r²SCAN+rVV10 run on La2Co4Ge3As in P4mm, neutral Ge-on-Co antisite (next to 2 As and 2 Ge), 30-atom cell, from the pure elements (remark: doubtful: it includes the strain energy of another functional's geometry) finished: defect formation energy = 1.33 eV